First-principles data

alpha-Al2O3, (Ga_{Al} + Si_{Al}) complex, C3-symmetric defect with net charge -1 | RPBE at r2SCAN's lattice | mean distance from Si to 6 O neighbours (for the defect's Si): 1.818 Å